monochlorogermane (GeH₃Cl) in Cmc2₁; GW (G0W0@HSE06); calculated Eg (direct) 8.382 eV
Al2 B1 In1 N4 in P-42m, P = 7.5 GPa; r²SCAN50; calculated Eg (direct) 6.473 eV
Mg1 S4 W1 in P2/c, -4.5% (100) biaxial strain; PBEsol (remark: doubtful: the gap is so narrow that the bands may be crossed or inverted); calculated Eg (direct) 0.049 eV
Mg2 Sb2 Sr1 in P-3m1; HSE06; calculated Eg (direct) 2.161 eV
Cl2 Cs1 in I4/mmm, under uniaxial strain of -1% in the [100] direction; HSE06; calculated Eg (direct) 3.364 eV
NaAg2Cl3 in I4/mmm; PBEsol; calculated Eg (direct) 2.682 eV
Ba1 Li1 P1 in P4/nmm; HSE03; calculated Eg (direct) 0.692 eV
F1 H2 K2 Na1 in Cm, ε_biax = +2.4% in the (001) plane, all other strains zero; DD-RSH-CAM; calculated Eg (direct) 6.654 eV